r²SCAN run on MnTiVO4 in No. 8 (remark: not the ground state) finished: near-Fermi-level density of states (DOS, window half-width ≈ 0.2 eV) = 0.354 states/eV per atom, spin polarisation near the Fermi level = 52.32 %, largest single-site spin moment (m_max) = 4.424 Bohr magnetons
PBEsol+SOC run on UCuSn in No. 194, (0001) biaxial strain, ε = +3% finished: near-Fermi-level density of states (DOS, window half-width ≈ 0.2 eV) = 1.518 states/eV per atom, largest single-site spin moment (m_max) = 2.244 Bohr magnetons, largest magnitude of the atomic orbital moment μL = 1.021 Bohr magnetons
MGGAC run on Ba2CoAuN in No. 123 finished: near-Fermi-level density of states (DOS, window half-width ≈ 0.2 eV) = 0.449 states/eV per atom
r²SCAN run on RhLi7 in No. 225 finished: near-Fermi-level density of states (DOS, window half-width ≈ 0.2 eV) = 0.375 states/eV per atom
GGA-PBEsol run on Ag2CuGeSe4 in No. 82, cell parameters taken from Ag2CuSnSe4 finished: near-Fermi-level density of states (DOS, window half-width ≈ 0.2 eV) = 0.670 states/eV per atom
SOGGA run on Au4Cu2Li3 in C2/m finished: near-Fermi-level density of states (DOS, window half-width ≈ 0.2 eV) = 0.251 states/eV per atom
HSE run on ScCo2Ga2 in I4/mmm, on the lattice of YCo2Ga2 finished: near-Fermi-level density of states (DOS, window half-width ≈ 0.2 eV) = 0.393 states/eV per atom
vdW-DF3-opt2 run on PtP2O2 in No. 166 finished: near-Fermi-level density of states (DOS, window half-width ≈ 0.2 eV) = 0.263 states/eV per atom
r²SCAN run on alpha′-Ag3In, ε_[110] = +1.2%, uniaxial finished: near-Fermi-level density of states (DOS, window half-width ≈ 0.2 eV) = 0.282 states/eV per atom, mean Fermi velocity ⟨vF⟩ = 12.87 10⁵ m/s, energy relative to the unstrained structure = 0.384 meV atom⁻¹, axial stress under uniaxial loading (tensile positive) = 0.604 GPa
SCAN run on HfTa2C in No. 65 finished: near-Fermi-level density of states (DOS, window half-width ≈ 0.2 eV) = 0.516 states/eV per atom, mean Fermi velocity ⟨vF⟩ = 4.156 10⁵ m/s
WC run on RhPt8 in No. 139, ε_[001] = +1.5%, uniaxial finished: near-Fermi-level density of states (DOS, window half-width ≈ 0.2 eV) = 1.895 states/eV per atom
optPBE-vdW run on InGeP in No. 186 finished: near-Fermi-level density of states (DOS, window half-width ≈ 0.2 eV) = 0.415 states/eV per atom